PET-OMat-S (machine-learned potential) predicts that BaCa2Ag2Ga2 (R-3m) has a wavenumber of the lowest-lying optical phonon at the Brillouin zone centre (negative if imaginary) of 48.25 1/cm. PBEsol gives the francium copper silver arsenide Fr3CuAg2As2 (C2/m) a wavenumber of the lowest-lying optical phonon at the Brillouin zone centre (negative if imaginary) of 29.56 1/cm. MACE-MPA-0 (machine-learned potential) gives TaZnCd2In3 intermetallic (C2/m) a wavenumber of the lowest-lying optical phonon at the Brillouin zone centre (negative if imaginary) of 24.67 1/cm. MACE-MPA-0 (machine-learned potential) predicts that Co3Ni3Ge2Si4 (Pm) has a wavenumber of the lowest-lying optical phonon at the Brillouin zone centre (negative if imaginary) of 103.2 1/cm. LDA gives a freestanding sheet of Ge2SSe a wavenumber of the lowest-lying optical phonon at the Brillouin zone centre (negative if imaginary) of 79.22 1/cm. PET-OMat-S (machine-learned potential) gives ZrTiV3Ir intermetallic (R3m) a wavenumber of the lowest-lying optical phonon at the Brillouin zone centre (negative if imaginary) of 146.1 1/cm. MACE-MPA-0 (machine-learned potential) predicts that the barium copper sulfide BaCu2S4 (I4_1/a) has a wavenumber of the lowest-lying optical phonon at the Brillouin zone centre (negative if imaginary) of 37.30 1/cm. PET-MAD-S 1.6+D3(BJ) (machine-learned potential) predicts that C8H7BrO2Ru (P-1) (at 6 GPa) has a wavenumber of the lowest-lying optical phonon at the Brillouin zone centre (negative if imaginary) of 63.62 1/cm. MACE-MPA-0 (machine-learned potential) gives MoPd6Au2 intermetallic (C2/m) a wavenumber of the lowest-lying optical phonon at the Brillouin zone centre (negative if imaginary) of 69.36 1/cm. PET-OMAD-S (machine-learned potential) gives the calcium tantalum nitride CaTaN2 (I4_1/amd) a wavenumber of the lowest-lying optical phonon at the Brillouin zone centre (negative if imaginary) of 81.48 1/cm. PET-OMat-S (machine-learned potential) gives the calcium magnesium rhodium silicide CaMgRh2Si2 (P-3m1) a wavenumber of the lowest-lying optical phonon at the Brillouin zone centre (negative if imaginary) of 126.0 1/cm. PBEsol predicts that alpha-NbO2 (I41/a) (-0.5% biaxial strain in the (001) plane) has a wavenumber of the lowest-lying optical phonon at the Brillouin zone centre (negative if imaginary) of 65.23 1/cm. SevenNet-l3i5 (machine-learned potential) gives Ga6NP4As (P3m1) a wavenumber of the lowest-lying optical phonon at the Brillouin zone centre (negative if imaginary) of 40.94 1/cm. HSE06 predicts that V2WFe (Fm-3m) has a wavenumber of the lowest-lying optical phonon at the Brillouin zone centre (negative if imaginary) of 239.4 1/cm. PBEsol predicts that TiIrRhGa (I-4m2) has a wavenumber of the lowest-lying optical phonon at the Brillouin zone centre (negative if imaginary) of 134.9 1/cm. MACE-MPA-0 (machine-learned potential) predicts that CdZnSiO4 (P2/m) has a wavenumber of the lowest-lying optical phonon at the Brillouin zone centre (negative if imaginary) of 71.84 1/cm.